First-principles data

| Crystal | Symmetry | Functional | Average Bader volume of C [Å^3] | Average Bader volume of H [Å^3] | Average Bader volume of O [Å^3] | Average Bader volume of N [Å^3] |
|---|---|---|---|---|---|---|
| C11H13N5O5 | P1 | r2SCAN+rVV10 | 6.5 | 4.4 | 15.9 | 14.1 |